With PBE, we obtain for K2CuFeH6 (P4/mmm) an E_f of 0.03 eV/atom.